Li8TiO6 (space group P63cm) / rigid-ion Morse (force field) / volume 10 Å³ per atom